Computed values

the reaction MoF6* + H* → MoF5* + HF* on Mo(111) / harmonic transition-state theory on r2SCAN+rVV10//rev-vdW-DF2 (remark: the same calculation in rev-vdW-DF2 missed its lab check on barriers; only an estimate, as no saddle converged; further bonds break past the saddle) / base-10 logarithm of the per-site forward rate constant in s⁻¹ at 200 °C and unit coverages: 10.9 / base-10 logarithm of the per-site forward rate constant in s⁻¹ at 300 °C and unit coverages: 11.0 / base-10 logarithm of the per-site forward rate constant in s⁻¹ at 400 °C and unit coverages: 11.0 / log10 of the reverse rate constant in s⁻¹ at 300 °C, per site at unit coverages: 5.9
Ru(C2H5) + O → Ru(CH3CH) + OH reaction with all species adsorbed on Ru(10-11) / harmonic transition-state theory on RPBE//rev-vdW-DF2 (remark: the barrier may be too low, as DFT didn't follow the whole path) / base-10 logarithm of the per-site forward rate constant in s⁻¹ at 200 °C and unit coverages: -3.9 / base-10 logarithm of the per-site forward rate constant in s⁻¹ at 300 °C and unit coverages: -1.0 / base-10 logarithm of the per-site forward rate constant in s⁻¹ at 400 °C and unit coverages: 1.0 / log10 of the reverse rate constant in s⁻¹ at 300 °C, per site at unit coverages: 6.6
reaction RhCp(CO)2* → Rh(CO)2* + (Cp)* on Rh(111) precovered with 10.2 O per nm², in-plane cell area 1.57 nm² / harmonic transition-state theory on rev-vdW-DF2 (remark: this method missed its lab check on clean surfaces' barriers; the barrier may be far too high, as the path may not begin at the reactant's lowest pose; DFT didn't follow the whole path; may be too fast, as any rise to the separated fragments isn't counted) / log10 k_f(200 °C) in s⁻¹: -14.6 / log10 k_f(300 °C) in s⁻¹: -9.9 / log10 k_f(400 °C) in s⁻¹: -6.6 / decadic logarithm of the reactive sticking coefficient at 300 °C in the absence of blocking by the layer: -9.4
elementary step SiH3F* + * → SiH2F* + H* on Ir(211) / harmonic transition-state theory on optB88-vdW//rev-vdW-DF2 (remark: the same calculation in rev-vdW-DF2 missed its lab check on barriers; it probably has a faster way to split; no saddle was found on the path) / log10 k_f(200 °C) in s⁻¹: 12.8 / log10 k_f(300 °C) in s⁻¹: 12.9 / log10 k_f(400 °C) in s⁻¹: 12.9 / log10 of the reactive sticking coefficient at 300 °C: 0.0
the reaction C2H2* → 2 CH* on Si-terminated NbSi2(10-12) / harmonic transition-state theory on optB88-vdW//rev-vdW-DF2 (remark: the same calculation in rev-vdW-DF2 missed its lab check on barriers) / log10 k_f(200 °C) in s⁻¹: 5.2 / log10 k_f(300 °C) in s⁻¹: 6.7 / log10 k_f(400 °C) in s⁻¹: 7.7 / log10 of the reverse rate constant in s⁻¹ at 300 °C, per site at unit coverages: 2.7 / log10 of the reactive sticking coefficient at 300 °C: 0.0
CH2C(C)CHCHC* → CHCHC* + CH2CC* on the Sc/Si-terminated ScSi(010) surface (lattice parameters c < a < b) / harmonic transition-state theory on optB88-vdW//rev-vdW-DF2 (remark: the same calculation in rev-vdW-DF2 missed its lab check on barriers) / log10 k_f(200 °C) in s⁻¹: 0.2 / log10 k_f(300 °C) in s⁻¹: 2.5 / log10 k_f(400 °C) in s⁻¹: 4.1 / log10 of the reverse rate constant in s⁻¹ at 300 °C, per site at unit coverages: 2.8